trigonal SSe₃Te₂Zn₆ [No. 156] (at 4.5 gigapascals) was studied in optB88-vdW, where its conduction-band effective mass equals 0.11 m_e.

Within PBE, tetragonal Ba₂O₆SbSc [No. 123] is found to have a conduction-band effective mass of 0.36 m_e.

Measurements on KO3Ta (Pm-3m) find an electron mass of 0.5 m_e (density-of-states, degenerate n-type, Schottky barrier tunnelling). Within revPBE, cubic KO₃Ta is found to have a conduction-band effective mass of 0.41 m_e.

Within TPSS, NaH [Fm-3m] (-1.2% uniaxial strain along [001]) is found to have a conduction-band effective mass of 0.48 m_e.

trigonal AsBiK₂S₆Sn [No. 143] (under biaxial strain of +3% in the (0001) plane) was studied in r²SCAN, where its conduction-band effective mass equals 0.70 m_e.

Ca3AsSb [Pmm2] was studied in PBE (remark: doubtful), where its conduction-band effective mass equals 0.78 m_e.

InScSi2O7 [C2] was studied in PBE, where its conduction-band effective mass equals 0.53 m_e.

Within PBE, monoclinic BiI₄Li [No. 12] is found to have a conduction-band effective mass of 0.41 m_e.

geikielite (MgO₃Ti) [No. 148] (at 2.5 gigapascals) was studied in GLLB-SC (remark: doubtful), where its conduction-band effective mass equals 4.51 m_e.

trigonal ordered BeCdSe₁.₅Te₀.₅ [No. 156] was studied in TASK, where its conduction-band effective mass equals 0.22 m_e.

Measurements on unstrained O2Sn (P42/mnm) find an electron mass of 0.3 m_e (density-of-states). Within PBEsol, cassiterite (O₂Sn) ([001] axis strained uniaxially by +3%) is found to have a conduction-band effective mass of 0.16 m_e.

Within PBE, tetragonal NbO₄Sc [No. 115] (remark: doubtful) is found to have a conduction-band effective mass of 0.63 m_e.

elpasolite Cs2LiYCl6 [Fm-3m] (+2% uniaxial strain along [110]) was studied in r²SCAN, where its conduction-band effective mass equals 1.45 m_e.

HfSnSi2O8 [P2] was studied in PBE, where its conduction-band effective mass equals 0.46 m_e.

Within revPBE+D3(BJ), hexagonal Al₄N₃P [No. 187] is found to have a conduction-band effective mass of 0.09 m_e.

marcasite FeS₂ (under biaxial strain of +3% in the (001) plane) was studied in LDA, where its conduction-band effective mass equals 1.44 m_e.

orthorhombic ordered PbZrS₀.₅Se₂.₅ [No. 38] was studied in mBJ, where its conduction-band effective mass equals 0.54 m_e.

Within LDA, a 2D sheet of ordered Sn₀.₅Ge₀.₅Se₀.₂₅Te₀.₇₅ (under an in-plane biaxial strain of +1.6%) is found to have a conduction-band effective mass of 0.37 m_e.

Within PBEsol, Cu3AgBr4 [P-43m] is found to have a conduction-band effective mass of 0.11 m_e.

Within PBE, rhombohedral MgPbS₂ [No. 160] is found to have a conduction-band effective mass of 0.53 m_e.

Within GLLB-SC, Ba3SeTe2 [P3m1] (P3m1 order with 31% unlike pairs) is found to have a conduction-band effective mass of 0.54 m_e.

Within PBE+D3(BJ), trigonal ordered GaTe₀.₂₅Se₀.₇₅ [No. 156] (under biaxial strain of +0.8% in the (0001) plane) (remark: doubtful: the gap is so narrow that the bands may be inverted) is found to have a conduction-band effective mass of 0.07 m_e.

tetragonal La₂MgO₄ [No. 139] ([110] axis strained uniaxially by +1.6%) was studied in PBE, where its conduction-band effective mass equals 0.58 m_e.

CsCu2Cl3 [Cmcm] (+1.5% biaxial strain in the (001) plane) was studied in PBEsol, where its conduction-band effective mass equals 0.40 m_e.

Within PW91, trigonal Hg₃MgS₆Zn₂ [No. 156] is found to have a conduction-band effective mass of 0.07 m_e.

ZnGeO2 [P4/nmm] was studied in rev-vdW-DF2, where its conduction-band effective mass equals 0.50 m_e.

rhombohedral Bi₂SeTe₂ [No. 160] ([11̄00] axis strained uniaxially by -1.6%) was studied in PBE+D3(BJ), where its conduction-band effective mass equals 0.10 m_e.

Within GLLB-SC, orthorhombic ordered Sn₀.₅Ge₀.₅O [No. 39] is found to have a conduction-band effective mass of 0.43 m_e.

cubic F₃MgRb [No. 221] was studied in LAK, where its conduction-band effective mass equals 0.47 m_e.

Within LDA, InF3 [Pm-3m] (on the lattice of ScF3) is found to have a conduction-band effective mass of 0.42 m_e.

wurtzite MgTe (under biaxial strain of +0.5% in the (0001) plane) was studied in revPBE, where its conduction-band effective mass equals 0.18 m_e.

Within PBEsol+D3(BJ), hexagonal BeMgSe₂ [No. 186] is found to have a conduction-band effective mass of 0.20 m_e.